First-principles data

Al₁₇CuBa₇Se₃₂ in P1 by r2SCANh → average volume per atom 29 Å^3/atom
V₃GaFe₂O₁₂ in Cmcm by r2SCAN+U → formation energy per atom -2.1 eV/atom
Cs₆As₂Se₇ in P1̄ by HSE06+D3 → net spin moment 0.0 μ_B/atom
Ag₂Sr₂SeSF₂ in P4mm by r2SCAN+rVV10 → formation energy per atom -2.3 eV/atom